ScMn$_{3}$S$_{4}$ in No. 221 by PBEsol (remark: not the ground state) => energy of mixing from ScS and MnS in the Fm-3m structure -8.952 meV/atom, Poisson's ratio (Hill average) 0.249, longitudinal speed of sound in a polycrystal 5.435 km/s, transverse speed of sound in a polycrystal 3.141 km/s, elastic Debye temperature 411.2 K